First-principles data

1. ScZr4Cu in P4/mmm, (110) surface, 4.5 Å film: vdW-DF-cx (remark: doubtful: it includes the strain energy of another functional's geometry) specific surface energy 1.8 J m-2
2. RhPd5 (010) surface in Cmmm, no. 65, 5.8-Å-thick slab: PET-OMAD-S (machine-learned potential) specific surface energy 1.7 J m-2
3. L12 NbRu3 (311) surface in Pm-3m, no. 221, 4.6-Å-thick slab: DFT-HSE06 (remark: doubtful: it includes the strain energy of another functional's geometry) specific surface energy 2.9 J m-2
4. Zr2TiN in P63/mmc, (11-20) surface, 4.8 Å film: PET-OMat-S (machine-learned potential) specific surface energy 1.7 J m-2
5. MgScNiCu (110) surface in F-43m, no. 216, 8.8-Å-thick slab: HSEsol (remark: doubtful: it includes the strain energy of another functional's geometry) specific surface energy 1.4 J m-2
6. In2PAs (010) surface in Pmn21, no. 31, 17.0-Å-thick slab: DFT-PBEsol specific surface energy 0.6 J m-2
7. BaMg2O3 (100) surface in Immm, no. 71, 5.3-Å-thick slab: DFT-HSE06 specific surface energy 1.4 J m-2
8. Ti3Zr2C2N3 (100) surface in C2/m, no. 12, 13.5-Å-thick slab: DFT-r2SCAN specific surface energy 3.7 J m-2